Computed values

## PbMg₂IBr₅ (Pm, monoclinic)
PBE+D3(BJ) results
mean distance from I to its 3 nearest neighbours: 2.898 Å
mean distance from Br to its 3 nearest neighbours: 2.836 Å